Calculated properties

* Nb₂O₈RuV (space group No. 71), +1% biaxial strain in the (001) plane: DFT-PBEsol (remark: doubtful) mean atomic volume 11 Å³ per atom
* hexagonal GaInO₃, -1% biaxial strain in the (0001) plane: DFT-PBEsol static dielectric constant 12